DFT results

* Sb on Ir's site in amorphous Ir45Ta55, mean over sites: r2SCAN (remark: not checked against measurements; a learned potential made the glass; only 2 sites gave a value; sites were chosen for an easy hop of the host's atom) vacancy binding energy, Eb, with a neighbouring Ir vacancy (positive if attractive) 0.30 eV, vacancy exchange barrier with a neighboring Ir vacancy 0.39 eV